First-principles data

| formula | space group | system | method | remark | ΔE_rxn per atom removed (overall reaction) [eV] |
|---|---|---|---|---|---|
| bulk PdCl2 | Pnnm | etch reaction PdCl2(s) + CH3OH(g) → PdCl(OCH3)(g) + HCl(g) | rev-vdW-DF2//r2SCAN+rVV10 | only r2SCAN+rVV10 has a lab check's verdict | 3.13 |
| fluorinated bixbyite Y₂O₃(111) with 3.1 F/nm² | - | reaction Y* + 3 F* + 2 HNMe2(g) → Y vacancy + YF(NMe2)2(g) + 2 HF(g) at a top Y atom (originally bonded to 3 O and 3 F), periodic surface cell, 1.94 nm² in area | ωB97M-V//r2SCAN+rVV10 | r2SCAN+rVV10 missed its lab check on which materials etch | 11.91 |
| SnF₄ (001) | - | reaction Sn* + 4 F* + CH3COOH(g) → Sn vacancy + SnF3(CH3COO)(g) + HF(g) at a top Sn atom (originally bonded to 6 F), periodic surface cell, 1.65 nm² in area | RPBE//r2SCAN+rVV10 | r2SCAN+rVV10 missed its lab check on which materials etch | 1.34 |
| β-ZrF₄ (1̄11) surface | - | reaction Zr* + 4 F* + 4 CH3OH(g) → Zr vacancy + Zr(OCH3)4(g) + 4 HF(g) at a top Zr atom (originally bonded to 6 F), periodic surface cell, 1.80 nm² in area | r2SCAN+rVV10 | this method missed its lab check on which materials etch | 4.68 |